Relaxed structures from a DFT study of Sr on Zn's site in Zn2SnO4 (P4122)

They can include metastable forms and reference structures, such as a clean host or a free molecule. Learned potentials proposed many of the starting structures, and made any amorphous part.

A periodic cell (O64Sn16SrZn31), relaxed in r2SCAN with forces of up to 0.16 eV/Å left:
112
Lattice="6.133 6.133 -8.6148 6.133 -6.133 -8.6148 -6.133 6.133 -8.6148" pbc="T T T"
O 6.071 4.615 -23.691
Zn 4.629 6.141 -23.617
O 4.59 3.226 -21.642
Zn 6.141 4.775 -21.559
O 4.553 6.069 -21.554
O 7.721 3.218 -21.472
Sn 3.07 4.695 -21.529
O 2.947 4.568 -19.47
O 6.198 4.573 -19.452
O 6.199 1.58 -19.364
Sn 7.572 3.073 -19.404
O 2.986 1.59 -19.333
O 9.067 1.585 -19.287
O 2.918 7.719 -19.298
Zn 4.59 4.577 -18.311
O 7.607 0.07 -17.293
Sn 3.165 1.437 -17.266
O 7.66 2.945 -17.327
O 1.702 2.965 -17.349
O 1.57 6.191 -17.284
O 1.575 9.033 -17.311
O 4.657 0.07 -17.171
Zn 6.133 1.435 -17.23
Sn 9.096 1.437 -17.2
O 4.57 6.191 -17.179
Sn 3.074 7.563 -17.234
O 4.604 2.944 -17.135
Zn 1.568 4.576 -16.155
Zn 7.672 4.579 -16.152
Zn 1.62 10.644 -16.136
O 3.198 1.585 -15.178
O 3.213 7.715 -15.164
Zn 4.782 0.003 -15.076
O 6.066 1.581 -15.097
O 9.279 1.591 -15.133
Sn -1.481 3.078 -15.052
Sn 4.693 3.073 -15.057
Zn -1.37 6.144 -15.084
Zn 4.756 6.137 -15.079
O -0.055 7.715 -15.134
Sn -1.428 9.221 -15.093
O 3.237 -1.571 -14.984
O 6.088 -1.568 -15.013
O 9.316 -1.592 -14.968
O -0.071 4.553 -15.042
O 3.203 4.56 -14.99
O 6.066 4.574 -15.012
O -0.151 1.559 -14.893
Zn 1.573 1.573 -13.961
Zn 1.563 7.697 -14.009
Zn 7.656 1.568 -13.946
O 4.562 -2.912 -13.015
O 4.576 -0.049 -12.969
O -1.604 3.221 -12.992
O 4.542 3.216 -12.99
O -1.566 6.071 -13.002
O 4.552 6.07 -12.984
O 7.736 -2.911 -12.855
Sn 3.082 -1.426 -12.923
Zn 6.137 -1.375 -12.92
O 1.58 -0.061 -12.866
Sn 3.05 4.706 -12.926
Zn -0.006 4.756 -12.928
Zn 6.124 4.773 -12.905
O 1.555 6.083 -12.879
O 7.699 -0.061 -12.846
O 1.569 3.22 -12.834
O 7.676 3.226 -12.82
Zn -1.522 7.7 -11.902
Zn 4.558 7.705 -11.891
Zn -1.567 1.575 -11.84
Zn 4.569 1.564 -11.837
O 2.928 -1.572 -10.859
O -3.184 4.54 -10.882
O 2.894 4.561 -10.865
Sn 7.61 -3.058 -10.795
O 6.202 -1.581 -10.807
Zn 1.374 0.003 -10.77
Zn 7.501 0.01 -10.763
Sn 1.417 3.07 -10.767
Sn 7.558 3.088 -10.755
O 0.043 4.565 -10.835
O 6.194 4.615 -10.774
Zn 1.349 6.135 -10.772
O 0.053 1.565 -10.714
O 2.918 1.582 -10.682
O 6.187 1.582 -10.712
Zn 4.563 -1.556 -9.693
Zn 4.511 4.511 -9.714
Zn -1.564 4.592 -9.686
O -4.251 6.009 -8.761
O 1.56 0.059 -8.67
O 1.577 2.934 -8.7
Sr 6.134 -4.939 -8.617
O 4.561 0.058 -8.563
Zn -0.002 1.379 -8.616
Sn 3.058 1.431 -8.611
Zn 6.133 1.365 -8.615
O 4.429 -3.169 -8.499
O -1.579 2.934 -8.534
O 4.558 2.9 -8.538
O 4.249 6.01 -8.475
Zn 1.562 4.593 -7.548
O -0.054 1.566 -6.519
O 3.213 1.587 -6.549
Sn -1.419 3.069 -6.466
O 3.184 -1.565 -6.382
Zn 1.565 1.574 -5.393
Sn 3.064 -1.439 -4.323
O 1.579 -0.065 -4.296
O 0.148 1.558 -2.342
Zn 1.502 0.008 -2.233

A periodic cell (O64Sn16SrZn31, charge +2), relaxed in r2SCAN with forces of up to 0.19 eV/Å left:
112
Lattice="6.133 6.133 -8.6148 6.133 -6.133 -8.6148 -6.133 6.133 -8.6148" pbc="T T T"
O 6.009 4.792 -23.809
Zn 4.599 6.261 -23.312
O 4.583 3.253 -21.66
O 7.652 3.263 -21.492
Sn 3.049 4.66 -21.493
Zn 6.14 4.808 -21.524
O 4.524 6.044 -21.387
O 8.925 1.664 -19.388
Sn 7.478 3.122 -19.413
O 2.964 4.569 -19.425
O 6.172 4.637 -19.428
O 2.871 1.549 -19.334
O 6.133 1.596 -19.327
Sn 1.549 3.132 -19.295
O 2.941 7.662 -19.29
Zn 4.608 4.608 -18.261
O 7.861 0.085 -17.308
Sn 3.258 1.372 -17.283
Sn 9.216 1.578 -17.344
O 1.697 2.891 -17.3
O 7.693 2.973 -17.333
O 1.558 6.167 -17.293
O 1.566 9.008 -17.336
O 4.751 0.032 -17.167
Zn 6.243 1.381 -17.19
O 4.615 2.923 -17.151
Sn 3.065 7.546 -17.217
O 4.579 6.202 -17.146
Sr 0.184 1.108 -16.774
Zn 1.557 4.589 -16.133
Zn 1.649 10.575 -16.143
O 3.193 1.541 -15.194
O 9.376 1.532 -15.246
O 3.202 7.718 -15.152
O -0.059 7.805 -15.152
O 6.089 1.551 -15.12
Sn 4.698 3.045 -15.071
Zn 4.775 6.121 -15.088
Zn -1.368 6.22 -15.068
Sn -1.422 9.312 -15.132
O 3.237 -1.585 -14.971
O 6.108 -1.587 -14.991
O 9.347 -1.479 -14.966
Zn 4.79 -0.02 -15.046
Sn -1.489 3.151 -15.014
O 3.196 4.52 -15.024
O 6.07 4.547 -15.013
O -0.079 4.612 -15.032
O -0.195 1.635 -14.605
Zn 7.686 1.523 -13.99
Zn 1.549 7.718 -14.009
Zn 1.643 1.593 -13.866
O 4.557 -2.952 -12.997
O 4.585 -0.089 -12.953
O 4.521 3.18 -13.013
O -1.633 3.28 -12.963
Sn 3.028 4.693 -12.974
O 4.543 6.032 -13.035
O -1.599 6.112 -13.011
Sn 3.075 -1.447 -12.905
Zn 6.127 -1.426 -12.896
O 1.587 -0.064 -12.853
O 7.727 3.174 -12.876
Zn 6.121 4.721 -12.937
Zn -0.029 4.786 -12.907
O 1.549 6.097 -12.899
O 7.689 -0.101 -12.843
O 1.55 3.245 -12.826
O 7.7 -2.981 -12.744
Zn 4.336 7.646 -11.995
Zn -1.545 7.715 -11.914
Zn 4.569 1.541 -11.847
Zn -1.541 1.637 -11.808
O -3.174 4.502 -10.882
O 6.256 4.48 -10.884
O 2.901 4.572 -10.905
O 6.18 -1.681 -10.77
O 2.914 -1.57 -10.842
Zn 1.397 0.04 -10.761
Zn 7.491 -0.008 -10.758
Sn 7.618 2.994 -10.811
Sn 1.425 3.103 -10.754
O 0.06 4.61 -10.823
Zn 1.354 6.176 -10.8
O 6.191 1.533 -10.722
O 0.07 1.6 -10.703
O 2.929 1.612 -10.682
Zn 4.581 4.369 -9.949
Zn 4.532 -1.514 -9.659
Zn -1.555 4.554 -9.693
O 4.66 6.396 -9.548
O -4.18 5.953 -8.779
O 1.563 0.097 -8.667
O 1.577 2.973 -8.692
Zn -0.003 1.41 -8.618
Zn 6.135 1.383 -8.62
Sn 3.05 1.478 -8.609
O 4.539 2.987 -8.566
O 4.564 -3.157 -8.478
O 4.555 0.104 -8.546
O -1.588 2.924 -8.525
Zn 1.523 -1.516 -7.552
Zn 1.561 4.609 -7.543
O -0.047 1.561 -6.51
O 3.212 1.669 -6.545
Sn -1.415 3.057 -6.464
O 3.156 -1.534 -6.376
Zn 1.564 1.553 -5.393
Sn 3.029 -1.398 -4.311
O 1.522 -0.028 -4.196
Zn 1.45 -0.117 -2.13
O -0.535 1.028 -1.866

A periodic cell (O64Sn16SrZn31, charge +1, atomic moments summing to 0.7 μB), relaxed in r2SCAN with forces of up to 0.39 eV/Å left:
112
Lattice="6.133 6.133 -8.6148 6.133 -6.133 -8.6148 -6.133 6.133 -8.6148" pbc="T T T"
Zn 4.869 6.106 -23.592
O 6.097 4.489 -23.458
O 4.522 3.216 -21.61
O 4.577 6.107 -21.557
Zn 6.114 4.745 -21.454
O 7.752 3.17 -21.434
O 2.965 4.632 -19.549
O 2.97 1.585 -19.411
Sn 7.58 3.084 -19.388
O 6.203 4.57 -19.426
O 6.254 1.553 -19.329
O 2.927 7.729 -19.31
O 9.145 1.603 -19.195
Zn 4.559 4.569 -18.32
O 1.868 3.184 -17.452
O 7.808 0.065 -17.256
Sn 3.157 1.427 -17.32
O 7.609 2.992 -17.296
O 1.559 6.213 -17.303
O 1.566 9.025 -17.334
O 4.641 0.024 -17.184
Zn 6.134 1.367 -17.238
Sr 0.083 1.736 -17.172
O 4.622 2.897 -17.184
O 4.56 6.18 -17.186
Sn 3.071 7.562 -17.248
Sn 9.066 1.603 -17.141
Zn 1.584 4.651 -16.14
Zn 1.484 10.529 -16.048
O 3.192 1.58 -15.174
O 3.201 7.729 -15.178
Zn 4.742 0.024 -15.076
O 9.365 1.519 -15.139
O 6.082 1.576 -15.144
Sn 4.677 3.063 -15.11
Zn -1.361 6.118 -15.076
Zn 4.733 6.154 -15.08
O -0.051 7.68 -15.115
Sn -1.433 9.175 -15.053
O 6.063 -1.543 -15.045
O 9.402 -1.526 -15.046
O -0.057 4.535 -15.022
O 3.208 4.572 -14.992
O 6.045 4.57 -15.039
Sn -1.503 3.1 -14.909
O -0.131 1.607 -14.839
Zn 7.648 1.58 -13.968
Zn 1.57 7.679 -14.002
Zn 1.615 1.576 -13.915
O 4.548 -2.907 -13.042
Sn 9.207 -1.365 -12.986
O 4.555 -0.059 -12.996
O 4.529 3.177 -13.039
Zn 6.136 4.73 -13.008
O -1.534 6.091 -12.974
O 4.56 6.085 -12.994
O 7.728 -2.859 -12.944
Sn 3.058 -1.433 -12.942
Zn 6.124 -1.363 -12.937
O 7.677 -0.036 -12.886
O 7.765 3.211 -12.852
O -1.601 3.273 -12.88
Sn 3.082 4.699 -12.925
Sn -3.073 4.775 -12.86
Zn 0.023 4.787 -12.891
O 1.573 -0.061 -12.841
O 1.579 3.234 -12.809
O 1.594 6.087 -12.844
Zn 4.568 1.547 -11.861
Zn -1.485 7.717 -11.875
Zn -1.547 1.568 -11.807
O 6.149 4.491 -11.003
Sn 7.677 -3.019 -10.896
O 2.932 -1.571 -10.86
O 6.199 -1.592 -10.833
Zn 1.394 0.019 -10.767
Zn 7.504 -0.006 -10.774
Sn 7.558 3.052 -10.792
O -3.29 4.646 -10.784
O 0.087 4.598 -10.793
O 2.943 4.562 -10.845
Zn 1.443 6.14 -10.754
O 0.073 1.575 -10.696
O 2.938 1.595 -10.672
O 6.183 1.551 -10.735
Sn 1.435 3.08 -10.743
Zn 4.603 4.333 -9.833
Zn 4.57 -1.491 -9.732
Zn -1.556 4.56 -9.713
O 1.567 0.065 -8.669
O 1.599 2.939 -8.68
O -5.635 5.638 -8.678
Zn -0.006 1.365 -8.615
Sn 3.068 1.425 -8.6
Zn 6.132 1.361 -8.616
O -1.582 2.928 -8.56
O 4.564 0.046 -8.543
O 4.586 2.86 -8.516
O 5.122 5.723 -8.502
O 4.326 -3.046 -8.409
Zn 1.546 -1.497 -7.498
Zn 1.568 4.562 -7.512
O -0.072 1.578 -6.534
O 3.205 1.574 -6.535
Sn -1.437 3.088 -6.497
O -2.961 4.565 -6.412
O 3.173 -1.554 -6.311
Zn 1.546 1.577 -5.408
O 1.539 -0.039 -4.295
Zn -1.553 1.58 -3.301
O 0.143 1.623 -2.316
Zn 1.257 -0.008 -2.231

A periodic cell (O64Sn16SrZn31), relaxed in r2SCAN with forces of up to 0.29 eV/Å left:
112
Lattice="6.133 6.133 -8.6148 6.133 -6.133 -8.6148 -6.133 6.133 -8.6148" pbc="T T T"
Zn 4.653 6.106 -23.72
O 6.069 4.581 -23.63
O 4.551 3.204 -21.623
O 4.568 6.075 -21.584
Sn 3.064 4.702 -21.525
Zn 6.1 4.674 -21.498
O 7.724 3.134 -21.428
O 2.92 4.57 -19.461
Sn 7.549 3.053 -19.368
O 6.167 4.539 -19.394
O 2.929 1.583 -19.338
O 6.177 1.559 -19.332
O 9.046 1.559 -19.309
O 2.928 7.72 -19.295
Zn 4.559 4.59 -18.296
O 7.686 0.047 -17.284
O 1.593 0.079 -17.262
Sn 3.125 1.441 -17.296
O 1.609 2.926 -17.311
O 7.68 2.919 -17.31
O 1.568 6.204 -17.28
O 1.577 9.069 -17.312
O 4.595 0.044 -17.22
O 10.655 0.041 -17.213
Zn 6.142 1.367 -17.228
Sn 9.173 1.429 -17.249
O 4.594 2.956 -17.18
O 4.562 6.208 -17.171
Sn 3.065 7.58 -17.226
Zn 1.559 4.588 -16.158
Zn 7.669 4.572 -16.179
O -0.306 1.544 -15.316
O 3.416 1.538 -15.284
O 9.25 1.595 -15.183
O 3.21 7.713 -15.16
Zn 4.787 0.009 -15.084
O 6.114 1.585 -15.134
Sn 4.742 3.089 -15.102
Zn -1.361 6.134 -15.081
Zn 4.748 6.159 -15.074
O -0.058 7.701 -15.136
Sn -1.429 9.203 -15.075
O 3.196 -1.589 -14.956
O 6.07 -1.555 -15.012
O 9.332 -1.574 -14.984
O -0.075 4.532 -15.041
O 3.194 4.535 -14.976
O 6.076 4.606 -15.018
Sr 1.534 1.545 -13.998
Zn 7.678 1.57 -13.982
Zn 1.56 7.691 -14.007
O 4.592 -2.953 -13.003
O 4.533 -0.069 -12.955
O -1.6 3.196 -13.039
O 4.532 3.202 -13.018
O -1.562 6.07 -12.989
O 4.59 6.091 -12.977
Sn 3.092 -1.523 -12.863
Zn 6.133 -1.36 -12.917
O 7.699 -0.054 -12.859
Sn 3.084 4.746 -12.89
Zn -0.001 4.78 -12.916
Zn 6.141 4.766 -12.92
O 1.576 6.112 -12.869
O 7.713 -2.92 -12.835
O 7.7 3.223 -12.832
O 1.542 -0.286 -12.679
O 1.536 3.416 -12.712
Zn -1.543 7.686 -11.861
Zn -1.565 1.57 -11.838
Zn 4.578 1.563 -11.836
Zn 4.568 7.689 -11.823
O -3.211 4.561 -10.858
Sn 7.567 -3.055 -10.765
O 2.949 -1.643 -10.804
O 6.197 -1.555 -10.82
Zn 7.515 0.01 -10.763
Sn 7.567 3.072 -10.766
O 0.039 4.602 -10.782
O 2.951 4.601 -10.813
O 6.201 4.577 -10.821
Zn 1.364 6.149 -10.777
O 6.199 -4.563 -10.71
Zn 1.354 -0.025 -10.71
O 0.074 1.6 -10.725
O 2.921 1.615 -10.682
O 6.194 1.573 -10.711
Sn 1.436 3.133 -10.703
Zn 4.577 -1.549 -9.69
Zn -1.573 4.568 -9.696
Zn 4.582 4.566 -9.695
Zn 6.096 -4.784 -8.669
O 1.562 0.074 -8.667
O 1.579 2.93 -8.662
O 4.478 -3.177 -8.574
O 4.569 0.068 -8.56
Zn -0.009 1.392 -8.614
Sn 3.072 1.44 -8.616
Zn 6.132 1.384 -8.616
O -1.581 2.933 -8.528
O 4.563 2.928 -8.525
Zn -4.57 4.573 -7.533
Zn 1.555 4.589 -7.528
Sn 4.595 -3.032 -6.514
O -0.054 1.58 -6.518
O 3.212 1.587 -6.547
Sn -1.431 3.072 -6.464
O 3.165 -1.532 -6.387
Zn 1.562 1.567 -5.387
Sn 3.066 -1.43 -4.311
O 1.575 -0.048 -4.25
Zn 1.389 0.003 -2.151

A periodic cell (O64Sn16SrZn31, charge +2), relaxed in r2SCAN with forces of up to 0.25 eV/Å left:
112
Lattice="6.133 6.133 -8.6148 6.133 -6.133 -8.6148 -6.133 6.133 -8.6148" pbc="T T T"
O 6.07 4.627 -23.569
O 4.514 3.172 -21.625
O 7.715 3.405 -21.535
Zn 5.99 4.516 -21.489
Sn 3.068 4.704 -21.519
O 4.637 6.076 -21.548
Zn 4.396 7.7 -20.337
O 6.193 4.624 -19.466
O 6.184 1.669 -19.383
O 9.047 1.664 -19.364
Sn 7.601 3.131 -19.443
O 2.964 4.539 -19.447
O 2.939 1.547 -19.275
O 2.86 7.668 -19.227
Zn 4.553 4.526 -18.247
O 7.651 3 -17.381
O 7.639 0.111 -17.316
O 10.605 0.076 -17.26
Zn 6.1 1.47 -17.279
Sn 9.141 1.481 -17.289
O 1.605 2.872 -17.278
O 1.579 9.034 -17.258
O 4.602 0.056 -17.206
Sn 3.039 1.345 -17.214
O 1.565 6.148 -17.229
O 4.584 6.158 -17.17
Zn 0.012 7.48 -17.192
Sn 3.055 7.525 -17.169
O 4.472 2.863 -17.016
Zn 1.542 4.515 -16.111
Zn 7.661 4.565 -16.113
O -0.31 1.59 -15.393
Zn 5.001 -0.087 -15.173
Zn 10.752 -0.006 -15.202
O 9.225 1.62 -15.221
O 6.09 1.586 -15.129
Zn 4.767 6.093 -15.066
O 3.248 7.645 -15.12
O -0.059 7.732 -15.107
Sn -1.435 9.225 -15.092
O 9.351 -1.535 -14.984
O 3.315 1.186 -15.035
Sn 4.713 3.052 -14.967
O 6.072 4.547 -14.973
O -0.109 4.563 -15.027
Zn -1.39 6.163 -15.047
O 3.192 4.479 -14.942
O 2.371 0.432 -14.195
Zn 7.684 1.58 -13.965
Zn 1.578 7.738 -14.026
Sr 0.577 1.455 -13.32
Sn 3.209 -1.397 -13.073
O -1.582 3.109 -13.056
O 4.597 -2.939 -13.005
O -1.565 6.036 -12.959
O 4.604 6.079 -12.96
Zn 6.208 -1.429 -12.9
O 4.714 -0.079 -12.947
O 4.527 3.198 -12.939
Sn -3.047 4.645 -12.881
Zn 0.027 4.823 -12.936
Sn 3.076 4.77 -12.874
Zn 6.161 4.764 -12.888
O 1.587 6.179 -12.856
O 7.74 -2.937 -12.807
O 7.742 -0.042 -12.839
O 7.708 3.188 -12.783
O 1.551 3.431 -12.723
Zn 4.576 1.543 -11.814
Zn -1.588 7.644 -11.843
O 2.863 -1.378 -11.007
O 6.221 -1.577 -10.8
O 0.105 1.562 -10.822
O -3.191 4.496 -10.818
O 0.022 4.609 -10.775
O 2.93 4.638 -10.798
O 6.194 4.573 -10.806
Zn 1.307 6.192 -10.79
O 6.213 -4.568 -10.714
Sn 7.6 -3.075 -10.733
Zn 7.488 -0.004 -10.727
O 2.87 1.578 -10.689
O 6.17 1.557 -10.661
Sn 7.534 3.061 -10.708
Sn 1.443 3.174 -10.687
Zn 1.368 -0.018 -10.535
Zn 4.561 -1.475 -9.761
Zn 4.576 4.583 -9.708
Zn -1.572 4.531 -9.647
Zn 6.081 -4.796 -8.702
O 1.57 2.931 -8.665
O -4.588 6.138 -8.674
O 4.4 -3.094 -8.645
O 1.568 0.086 -8.584
O 4.548 0.081 -8.56
Zn -0.01 1.372 -8.591
Sn 3.078 1.467 -8.591
O -1.527 2.839 -8.541
O 4.552 2.956 -8.527
Zn 1.601 4.627 -7.575
Zn -4.552 4.569 -7.491
Sn 4.567 -2.992 -6.595
O -0.004 1.491 -6.488
O 3.227 1.599 -6.53
Sn -1.346 2.978 -6.457
O -2.815 4.398 -6.479
O 0.035 4.487 -6.397
O 3.152 -1.526 -6.346
Zn 1.602 1.532 -5.344
O 1.609 -0.082 -4.219
Zn -1.53 1.564 -3.227
Zn 1.394 -0.016 -2.163

A periodic cell (O64Sn16SrZn31, charge +1, atomic moments summing to 0.9 μB), relaxed in r2SCAN with forces of up to 0.14 eV/Å left:
112
Lattice="6.133 6.133 -8.6148 6.133 -6.133 -8.6148 -6.133 6.133 -8.6148" pbc="T T T"
Zn 4.645 6.106 -23.718
O 6.071 4.582 -23.617
O 4.567 3.214 -21.619
O 4.577 6.076 -21.593
Sn 3.06 4.711 -21.525
Zn 6.096 4.651 -21.496
O 7.716 3.132 -21.425
O 2.924 4.571 -19.464
Sn 7.554 3.053 -19.361
O 6.169 4.539 -19.4
O 2.929 1.584 -19.338
O 6.178 1.556 -19.321
O 9.048 1.559 -19.305
O 2.926 7.719 -19.297
Zn 4.561 4.594 -18.296
O 7.685 0.048 -17.286
O 1.587 0.082 -17.261
Sn 3.125 1.439 -17.293
O 1.603 2.923 -17.309
O 7.681 2.92 -17.305
O 1.567 6.202 -17.285
O 1.576 9.069 -17.311
O 4.597 0.045 -17.218
O 10.662 0.043 -17.21
Zn 6.141 1.375 -17.224
Sn 9.174 1.428 -17.245
O 4.596 2.954 -17.184
O 4.566 6.209 -17.172
Sn 3.065 7.578 -17.226
Zn 1.558 4.591 -16.159
Zn 7.668 4.577 -16.172
O -0.305 1.532 -15.322
O 3.412 1.539 -15.279
O 9.254 1.595 -15.181
O 3.211 7.713 -15.158
Zn 4.779 0.005 -15.084
O 6.112 1.582 -15.142
Sn 4.74 3.093 -15.104
Zn -1.365 6.134 -15.086
Zn 4.746 6.158 -15.077
O -0.058 7.7 -15.136
Sn -1.428 9.199 -15.086
O 3.193 -1.588 -14.956
O 6.072 -1.552 -15.008
O 9.341 -1.569 -14.983
O -0.073 4.532 -15.035
O 3.192 4.537 -14.976
O 6.076 4.606 -15.014
Sr 1.525 1.54 -13.99
Zn 7.677 1.574 -13.985
Zn 1.561 7.692 -14.013
O 4.595 -2.955 -13.002
O 4.524 -0.069 -12.958
O -1.594 3.197 -13.039
O 4.526 3.2 -13.017
O -1.552 6.067 -12.983
O 4.592 6.094 -12.977
Sn 3.095 -1.533 -12.869
Zn 6.134 -1.361 -12.92
O 7.696 -0.048 -12.86
Zn -0.001 4.776 -12.916
Sn 3.086 4.752 -12.895
Zn 6.14 4.763 -12.92
O 1.57 6.119 -12.864
O 7.72 -2.92 -12.837
O 7.698 3.224 -12.833
O 1.519 -0.308 -12.678
O 1.525 3.429 -12.713
Zn -1.543 7.685 -11.853
Zn -1.566 1.57 -11.834
Zn 4.583 1.561 -11.834
Zn 4.571 7.69 -11.822
O -3.211 4.561 -10.857
Sn 7.568 -3.054 -10.766
O 2.948 -1.639 -10.807
O 6.196 -1.557 -10.827
Zn 7.514 0.009 -10.762
Sn 7.563 3.071 -10.765
O 0.039 4.609 -10.788
O 2.948 4.602 -10.815
O 6.198 4.578 -10.827
Zn 1.374 6.15 -10.775
O 6.2 -4.568 -10.703
Zn 1.364 -0.025 -10.706
O 0.076 1.595 -10.729
O 2.914 1.607 -10.692
O 6.193 1.57 -10.711
Sn 1.431 3.132 -10.697
Zn 4.58 -1.548 -9.692
Zn -1.574 4.569 -9.696
Zn 4.585 4.569 -9.698
Zn 6.097 -4.763 -8.672
O 1.561 0.072 -8.673
O 1.581 2.932 -8.66
O 4.484 -3.179 -8.576
O 4.567 0.068 -8.562
Zn -0.009 1.396 -8.615
Sn 3.071 1.44 -8.615
Zn 6.134 1.383 -8.616
O -1.578 2.933 -8.53
O 4.561 2.929 -8.532
Zn -4.571 4.572 -7.534
Zn 1.554 4.59 -7.524
Sn 4.598 -3.032 -6.514
O -0.053 1.579 -6.523
O 3.214 1.585 -6.543
Sn -1.43 3.073 -6.465
O 3.169 -1.531 -6.385
Zn 1.559 1.565 -5.39
Sn 3.065 -1.433 -4.309
O 1.576 -0.046 -4.248
Zn 1.395 -0.003 -2.15
